[r2SCAN meta-GGA] Ta2CuC (space group R-3m): crystallographic density Dx = 13.27 g cm⁻³, formation energy with respect to competing phases = 230 meV/atom, cohesive energy = 7.15 eV/atom, DOS at EF = 0.61 per eV per atom
[r2SCAN+rVV10] Bi2 Hg1 O4 (space group No. 12): magnetization M = 0.0 μB/atom
[HSE06 hybrid DFT] Bi1 La1 O2 S1 (space group No. 63): calculated direct band gap = 3.43 eV, calculated band gap in the presence of spin-orbit coupling = 3.03 eV, crystallographic density Dx = 7.45 g cm⁻³, formation energy with respect to competing phases = 65 meV/atom
[r2SCAN+rVV10] NaSnBr3 (space group R3c): E_form = -1.2 eV/atom
[r2SCAN meta-GGA] Al2 B1 Re3 (space group No. 213): E_form = -0.1 eV/atom
[r2SCAN+rVV10] Al1 Co2 Ge2 (space group No. 156): E_form = -0.2 eV/atom
[r2SCAN meta-GGA] Ce1 Ge1 Hf1 O6 (space group No. 149): G = 70 GPa, elastic modulus = 186 GPa
[HSE06 hybrid DFT] Mg1 O3 Zn2 (space group No. 186), temperature: 300: κL along the highest-κL direction (BTE, HSE06, 300 K) = 44.89 W/mK, directionally averaged lattice thermal conductivity κL of the isotopically pure crystal at 300 K from the HSE06 phonon BTE = 42.55 W/mK, fractional four-phonon scattering rate Γ4/Γ_tot of heat-carrying phonons at 300 K from the HSE06 Boltzmann transport equation (BTE) = 7.1 %, mean free path above which phonons carry half of the heat at 300 K (Boltzmann transport, HSE06) = 124.2 nm, HSE06 lattice thermal conductivity in the a direction at 300 K from the phonon BTE = 44.89 W/mK, κL along b at 300 K (BTE, HSE06) = 44.89 W/mK
[r2SCAN+rVV10] HgCd2Zn2 (space group R-3m): crystallographic density Dx = 9.80 g cm⁻³, formation energy with respect to competing phases = 119 meV/atom, cohesive energy = 1.24 eV/atom, DOS at EF = 0.29 per eV per atom
[HSE06 hybrid DFT] HgGa2GeAs4 (space group I-4): magnetization M = 0.0 μB/atom
[r2SCAN meta-GGA] NdNiGe3 (space group Cmmm): E_form = -0.6 eV/atom
[GGA-PBEsol] As2 Sc3 Te1 (space group No. 164): E_form = -1.4 eV/atom
[r2SCAN meta-GGA] Al2 As2 Ge1 Si1 (space group No. 156): E_form = -0.4 eV/atom
[r2SCAN meta-GGA] Co2 Cu1 O4 (space group No. 141), (121)-oriented surface (remark: may be polar): surface energy per unit area = 1.6 J m⁻²
[r2SCAN+rVV10] Bi1 I1 Sr2 (space group No. 166), temperature: 300: largest principal value of the r2SCAN BTE lattice thermal conductivity tensor at 300 K = 1.14 W/mK, average LTC at 300 K excluding isotope scattering, from r2SCAN Boltzmann transport calculations = 1.05 W/mK, Γ_4ph/Γ_total of heat-carrying phonons at 300 K (r2SCAN, BTE) = 16.4 %, phonon mean free path at 50% cumulative lattice thermal conductivity at 300 K (BTE, r2SCAN) = 14.6 nm, lattice contribution to the thermal conductivity along a at 300 K (Boltzmann transport, r2SCAN functional) = 1.14 W/mK, BTE-calculated b-direction phonon thermal conductivity κph at 300 K in r2SCAN = 1.14 W/mK
[r2SCAN meta-GGA] PbZrO3 (space group R3m), (11-20) surface: surface energy per unit area = 1.2 J m⁻²
[G₀W₀@PBEsol] Co3 Fe1 (space group No. 225): G0W0/PBEsol hot-electron lifetime at 2 eV = 2.5 fs, electron IMFP at 2 eV from PBEsol-based G0W0 = 2.0 nm, electron IMFP at 5 eV from PBEsol-based G0W0 = 1.2 nm, hole lifetime at 2 eV (G0W0 on PBEsol) = 3.1 fs, inelastic mean free path λh for holes at 2 eV from one-shot GW with a PBEsol starting point = 0.6 nm, majority-to-minority electron IMFP ratio λ↑/λ↓ at 2 eV from G₀W₀ with a PBEsol starting point = 14.6
[rev-vdW-DF2] CsSb(SO4)2 (space group P-3): E_form = -1.5 eV/atom
[r2SCAN+rVV10] CuAu-I In₀.₅Al₀.₅As: G = 35 GPa, elastic modulus = 91 GPa
[r2SCAN+U] Pt2TiO6 (space group Pnnm): relative weight of four-phonon processes in the scattering of heat-conducting phonons at 300 K (r2SCAN+U Boltzmann transport) = 5.8 %, lattice heat conductivity per unit linear thermal expansivity λ_lat/α (r2SCAN+U, 300 K) = 4.24 MW/m
[Boltzmann equation in PET-MAD, on a structure that the potential relaxed and DFT didn't] As1 O5 V1 (space group No. 85), temperature: 300: mean LTC at 300 K (phonon Boltzmann equation, machine-learned force field) = 8.20 W/mK, largest eigenvalue of the κl tensor at 300 K (MLIP + BTE) = 10.80 W/mK, κL along the lowest-κ direction at 300 K (MLIP, BTE) = 2.99 W/mK, MLIP-based Boltzmann-transport lattice thermal conductivity anisotropy (highest/lowest direction) at 300 K = 3.61, isotropic average of κl at 300 K in the absence of isotopic disorder (MLFF-based Boltzmann transport calculation) = 8.25 W/mK, average phonon linewidth-to-frequency ratio at 300 K from the Boltzmann transport equation with a machine-learned interatomic potential = 1.75 %
[Boltzmann equation in r2SCAN+U] Ni3 O4 (space group No. 65), temperature: 300 (remark: without scattering by spins): r2SCAN+U BTE lattice thermal conductivity κ_lat at 300 K, averaged over x, y and z = 23.72 W/mK, lattice thermal conductivity along the least conductive direction at 300 K (r2SCAN+U) = 17.46 W/mK, κL,max/κL,min (r2SCAN+U, 300 K) = 2
[r2SCAN meta-GGA] Mn2Fe3Co3 (space group Pmmm): E_form = -0.1 eV/atom
[r2SCAN meta-GGA] V2NS (space group P63/mmc): maximum atomic magnetic moment μ_max = 1.36 μ_B, spontaneous magnetization = 0.00 T, magnitude of the spin polarization at the Fermi level = 0.00 %, energy of the lowest non-ferromagnetic order relative to the ferromagnetic state = -128.9 meV per magnetic atom
[r2SCAN meta-GGA] Pd3Ga (space group Pm-3m): cell volume per atom = 15 Å^3/atom
[G₀W₀@PBEsol] In4 S7 Sc1 (space group No. 12), start: PBEsol: G0W0/PBEsol hot-electron lifetime at 2 eV = 2.0 fs, electron IMFP at 2 eV from PBEsol-based G0W0 = 0.4 nm, hole lifetime at 2 eV (G0W0 on PBEsol) = 7.4 fs, inelastic mean free path λh for holes at 2 eV from one-shot GW with a PBEsol starting point = 1.6 nm, electron IMFP at 5 eV from PBEsol-based G0W0 = 0.6 nm
[Boltzmann equation in r2SCAN] Cs2TlCuVTe4 (space group P212121), temperature: 300: ⟨Γ/ω⟩ (phonon BTE, r2SCAN, 300 K) = 4.92 %, proportion of κL due to wave-like phonon tunnelling at 300 K (Boltzmann equation, r2SCAN) = 35.66 %
[r2SCAN meta-GGA] Ir1 Nb6 Si1 (space group No. 115), (212)-oriented surface: surface energy per unit area = 2.5 J m⁻²
[r2SCAN meta-GGA] Ca1 Ni4 Sn2 (space group No. 140): E_form = -0.3 eV/atom
[r2SCAN+DMFT at 600 K with no U on the anions, paramagnetic, at long wavelengths] VWO4 (space group P2/c), double counting: following, bands: r2scan, kelvin: 600, wavelength: 633: n(ω→0) from DMFT = 2.42
[r2SCAN+rVV10] Na3AgTe2 (space group Ibam): crystallographic density Dx = 4.10 g cm⁻³, cohesive energy = 2.74 eV/atom
[HSE06 hybrid DFT] GaAlSi2Se2 (space group P-3m1): calculated direct band gap = 1.56 eV